First-principles data

InZr3 in I4/mmm, V_Zr^{0} defect (site 2 of 2), Zr-rich limit, 36-atom supercell; DFT-PBEsol; formation energy E_f: 2.10 eV
Al3In3N4P2 in P1, V_Al^{0} defect (site 2 of 3), 24-site supercell, all Δμ = 0 relative to the elemental phases; DFT-PBEsol; formation energy E_f: 3.10 eV
ZrSeTe, neutral Te vacancy in a sheet, 36-atom cell, from the pure elements; DFT-HSE06 (remark: doubtful: it includes the strain energy of another functional's geometry); formation energy E_f: 2.42 eV
cobalt(II) fluorosulfate in P-3, V_F^{0} defect, 33-site supercell, all Δμ = 0 relative to the elemental phases; DFT-r2SCAN (remark: doubtful: it includes the strain energy of another functional's geometry); formation energy E_f: 3.93 eV
Ge2HfO8Ti in Cm, Ti_Ge^{0} defect (site 2 of 2), 36-site supercell, all Δμ = 0 relative to the elemental phases; DFT-HSE06; formation energy E_f: -4.81 eV
CaAuZn3 in C2/c, neutral Au vacancy, 30-atom cell, from the pure elements; r2SCAN+SOC (remark: doubtful: it includes the strain energy of another functional's geometry); formation energy E_f: 1.80 eV
ZrAuGa2 in P4/mmm, neutral Au vacancy, 32-atom cell, from the pure elements; r2SCAN+SOC; formation energy E_f: 1.45 eV
CuMgNiSc in F-43m, Mg_Cu^{0} defect, 32-site supercell, all Δμ = 0 relative to the elemental phases; PET-OMat-S (machine-learned potential); formation energy E_f: 0.78 eV
AsBaNb in P4/nmm, V_Ba^{0} defect, 24-site supercell, all Δμ = 0 relative to the elemental phases; DFT-HSE06 (remark: doubtful: it includes the strain energy of another functional's geometry); formation energy E_f: 2.19 eV
Fe6P4Zr in P-6m2, V_Fe^{0} defect (12-fold site), 33-site supercell, all Δμ = 0 relative to the elemental phases; DFT-HSE06 (remark: doubtful: it includes the strain energy of another functional's geometry); formation energy E_f: 0.36 eV
AlGa8Sc2 in P4/mmm, Al_Ga^{0} defect (site 3 of 3), 44-site supercell, all Δμ = 0 relative to the elemental phases; DFT-HSE06 (remark: doubtful: it includes the strain energy of another functional's geometry); formation energy E_f: 0.09 eV
AuBaMg2Pt in I4mm, C_i^{0} defect, 25-site supercell, all Δμ = 0 relative to the elemental phases; DFT-PBEsol; formation energy E_f: 1.92 eV
CaGa11Pd in P-1, V_Ga^{0} defect (7-fold site), 26-site supercell, all Δμ = 0 relative to the elemental phases; rev-vdW-DF2 (remark: doubtful: it includes the strain energy of another functional's geometry); formation energy E_f: -0.34 eV
Al6RhZn2 in P31m, V_Al^{0} defect (4-fold site), 27-site supercell, all Δμ = 0 relative to the elemental phases; PET-OMat-S (machine-learned potential); formation energy E_f: 1.20 eV
V3Cu in Pm-3n, neutral V-on-Cu antisite, 32-atom cell, V-rich; DFT-PBEsol; formation energy E_f: -0.36 eV
ScPtGe in Pnma, neutral Sc interstitial, 24-atom cell, from the pure elements; DFT-r2SCAN (remark: doubtful: the cell, or its vacuum, may be too small for this result); formation energy E_f: 2.26 eV